With G0W0@r2SCAN, before the exciton, we obtain for scheelite-type NH4ReO4 a theoretical QP gap Eg (G₀W₀, no e–h interaction) of 7.26 eV.